First-principles data

With r²SCAN on r²SCAN+rVV10 geometries, we obtain for a Br atom (bonded to 3 Ru of the surface; one of 3 alike) of reacted SiBr4 (split into BrSi (on Ru) and 3 × Br (on Ru)) on adsorbate-free Ru(0001) (adsorbate coverage of 0.99 per nm²) (remark: other products may be lower) a Bader charge of Br (ground state) of -0.34 e, a Bader charge of Br (with the core hole, counting its charge) of 0.04 e and an adsorbate's gain of Bader electrons with the core hole (which overstates the charge transfer) of 0.69.